DFT results

r²SCANh gives Zn₅AlV₅O₁₇(CO₄) (P1) a calculated least direct gap of 2.58 eV, a density of 4.24 g/cm³ and an energy above competing phases of 89 meV/atom.